DFT results

hafnium silicide Hf2Si (I4/mcm), Sc_Hf defect, on 1 of 16 sublattice sites
functional: DFT-HSE06
substitutional energy: 0.41 eV

Hf2NiAl3 intermetallic (R-3m), Mn_Hf defect, on 1 of 8 sublattice sites
functional: DFT-r2SCAN
remark: doubtful: the run may have ended in a false, metastable or unconverged electronic or spin state
a-axis length: 5.174 angstrom
length of lattice vector c: 12.11 angstrom
mean dopant-site bond length (CN = 16): 2.981 angstrom
change in cell volume per atom: -2.773 %

RhCu5Al6 (Cmmm), (010) surface, 12.6 Å film
functional: DFT-PBEsol
surface energy σ: 1.25 J m-2

ordered In0.8Ga0.2P0.4Sb0.6 (P1), neutral V_P defect (next to 4 In), 30-atom supercell, elemental reference states
functional: DFT (LDA)
remark: doubtful: it includes the strain energy of another functional's geometry
ΔE_f: 2.39 eV